Li4Zn2Fe3S7 in C2 by r²SCAN → net magnetization 0.00 μB per atom
SnPdCa in Pnma by r²SCAN → cell volume per atom 22.7 Å^3/atom
AlVN2 in P63/mmc by HSE06 → theoretical direct band gap 1.83 eV
iron sesquioxide in P4$_{2}$/m by r2SCAN+U → theoretical energy band gap 1.71 eV [experiment: Fe2O3 (R-3c): band gap = 2.1 eV (300 K)]